Calculated properties

near-interface V_O, amorphous HfO2 on 1L WSe2, 2.0 Å into the amorphous HfO2 from interface 2, at a site bonded to 3 Hf / TASK (remark: one site in one model; one charge is only metastable; the defect moves or rebonds away from this site; the same calculation in HSE06 missed its lab check) / ε(+1/0) − E_VBM (monolayer WSe2) -0.77 eV